Simulation summary

crystal	space group	case	theory	closest Cl···Cl contact [angstrom]	closest Cl···Ni contact [angstrom]	closest Cl···Al contact [angstrom]	closest Ni···Ni contact [angstrom]	closest Ni···Al contact [angstrom]	closest Al···Al contact [angstrom]
nickel monoaluminide	Pm-3m	randomly distributed Cl_Ni substitutional defects, Ni-site fraction 6%, overall site fraction 2.8/100	PBEsol	2.72	2.37	2.34	2.72	2.34	2.72